Simulation summary

AlGa6N3P4 (#160) by PET-OMat-S (machine-learned potential) → lowest zone-center optical phonon frequency (negative if imaginary) 46.53 cm^-1
Mo2Gd2O7 (#12) by CHGNet 0.3.0 (machine-learned potential) → lowest zone-center optical phonon frequency (negative if imaginary) 53.04 cm^-1
SnNiRhCeSb (#129) by PET-OMat-S (machine-learned potential) → lowest zone-center optical phonon frequency (negative if imaginary) 55.21 cm^-1
AuSbO2 (#194) by PBEsol → lowest zone-center optical phonon frequency (negative if imaginary) -106.2 cm^-1